DFT results

Q: What does DD-PBE0 on HSE06 geometries give for Fe on Ga's site next to Sn on Ga's site in wurtzite GaN [P63mc] (charge +1, spin 5/2, about Cs symmetry, nucleus: Ga with 4 N at 1.94 to 1.95 Å, 3.19 Å from the atom with the most spin, mean of 2 alike)?
A: The ⁶⁹Ga quadrupolar coupling constant CQ is -2.69 MHz and the atomic spin population (Voronoi partitioning) is 0.010 electrons.

Task: estimate the HSE06 result for interstitial hydrogen near the interface of amorphous Al₂O₃ on (2̄01) β-Ga₂O₃ (z = 4.2 Å into a-Al₂O₃ (z = 0 at interface 2), nearest bonded atoms 1 O at q = +1 and 2 Al at q = -1) (remark: one site in one model; its depth differs with its charge; this method missed its lab check).
Answer: effective electron correlation energy, U_eff, of the defect in charge state 0 -3.07 eV

Task: estimate the RPBE//rev-vdW-DF2 result for the reaction RuCl4* + AlCl2* → AlCl3* + RuCl3* on Al/Ru-terminated RuAl(110) (remark: close to its periodic image, so may depend on the cell's size; the saddle is only one stage's, and another may be higher; DFT didn't follow the whole path).
Answer: activation barrier with respect to the separately adsorbed reactants 0.97 eV

Task: estimate the rev-vdW-DF2//r2SCAN+rVV10 result for the etch step F(g) → F (on the site's own Sn), with none of the surface's bonds parted (the first reaction of F• near the Sn-Si back bond of (*Si)2SnF2; once the site has reacted with 1 F2; Sn in place of the reacting Si atom) on Si(100) 2×1 with both atoms of every dimer bearing one F (1.18 nm² supercell) (remark: r2SCAN+rVV10 missed its lab check on barriers; a barrierless path may exist; another bond may react more easily; its electronic state is in doubt; semilocal DFT tends to lower or remove radicals' barriers; the etchant has already bound at the start; the saddle covers only part of the step; the saddle may be that of another motion).
Answer: activation energy of the reverse reaction 0.09 eV